DFT results

DFT-PBEsol predicts that TiW<sub>2</sub>Al (Fm-3m) has a net magnetic moment μ of 0.0 Bohr magnetons per atom.